## bare Cu(111), C atom (bonded to 2 H, N and C) of intact adsorbed AlH3(NEtMe2), coverage 1.14 per nm²
r2SCAN+rVV10 results
remark: at best metastable, as a reacted form is lower
C–H bond length: 1.10 Å
C–N bond length: 1.49 Å
interatomic distance between bonded C atoms: 1.52 Å
height relative to the topmost heavy atom of the surface before adsorption: 3.1 Å

## AlN, (Y_Al + Ge_Al) complex, charge 0, spin 1/2, about C1 symmetry, nucleus: Ge with 4 N at 1.91 to 1.96 Å, part of the defect and with the most spin
r2SCAN on HSE06 geometries results
remark: this charge is never the stable one
integrated spin magnetization in the atom's Voronoi volume: 0.272 electrons